Calculated properties

1. Σ9 (111)/(-1-15)[1-10] asymmetric tilt grain boundary in rock-salt MgO: HSE06 (remark: not checked against measurements) work of separation (W_sep) 1.61 J/m^2
2. N(CH3)2* → CH3NCH2* + H* on Al/Ni-terminated NiAl(110): rev-vdW-DF2 length of the breaking C-H bond in the transition state 1.56 Å, absolute value of the transition-state imaginary frequency, frozen slab 978 1/cm, net adsorbate charge at the transition state from Bader analysis -1.09 e, zero-point vibrational energy correction to the forward reaction barrier -0.15 eV
3. Sc-doped wurtzite GaN with Sc on 33.3% of cation sites, stress-free, one quasi-random Ga32Sc16N48 cell, single domain: HSE06 (remark: the same calculation in r2SCAN+rVV10 missed its lab check) piezoelectric coefficient d33 11.5 pm/V, piezoelectric coefficient d31 -4.5 pm/V, piezoelectric coefficient d15 -2.9 pm/V, d33,f (clamped film, along c) 6.92 pm/V
4. amorphous InGaZnO4 cooled from the melt at 3 K/ps, Zn atom (bonded to 4 O; 3.02 Å from the defect) at interstitial H (charge +1; as a hydroxyl; nearest metals Zn at 2.5 Å, Zn at 2.6 Å, In at 2.7 Å, Zn at 2.9 Å and Zn at 3.0 Å): HSE06 on r2SCAN geometries (remark: such values missed their lab check; a learned potential made the glass) electric quadrupole interaction constant C_Q(⁶⁷Zn) 26.1 MHz
5. clean tungsten (110) surface, ordered monolayer of the carboxylic acid C11H5F17O2 (R-COOH → RCOO* + ½ H2, R = 1H,1H,2H,2H-perfluorodecyl), 2.36 molecules per nm², 1 per cell: rev-vdW-DF2 number of gauche defects in the chains 1 per cell, mean number of adsorbate–substrate bonds 2 per molecule, mean molecule–substrate oxygen–tungsten bond distance 2.10 Å
6. BMe3 adsorbed on bare anatase TiO2(101), coverage 0.86 per nm², intact: HSE06-D3//r2SCAN+rVV10 (remark: not checked against measurements) E_ads (negative for stable adsorption) -0.68 eV
7. α-PbO2-type TiO2 with 1 Sr for Ti and 2 Ta for Ti in 8 formula units, lowest arrangement found, stress-free, space group C2: r2SCAN+rVV10 (remark: not checked against measurements; the α-PbO2-type cell is partly reconstructed; the α-PbO2-type cell's phonons weren't tested) min(a, b, c) 4.656 Å, intermediate unit-cell length 5.045 Å, longest cell parameter 5.543 Å, volume per f.u. 32.47 Å3, greatest distance of any atom from its ideal site 0.84 Å
8. the gas-phase dissociative electron attachment e⁻ + ZrCl2(OEt) → ZrCl(OEt) + Cl⁻: r2SCAN-D4//ωB97X-D3(BJ) (remark: not checked against measurements; a ground state's spin is unsure) thermodynamic energy threshold E_thr at 0 K 1.82 eV